Calculated properties

ZnMo2O6 in P321 by r²SCAN => magnetic moment per atom 0.22 μ_B/atom
copper zinc gallium telluride (CuZn2GaTe4) in I-42m by r2SCAN+rVV10 => magnetic moment per atom 0.00 μ_B/atom
magnesium vanadium oxide (Mg2VO4) in I4_1/amd by r2SCAN+U (remark: the magnetic order is undecided) => magnetic moment per atom 0.14 μ_B/atom
Co2Mo2O13Te2 in P1 by r2SCAN+U+rVV10 => magnetic moment per atom 0.00 μ_B/atom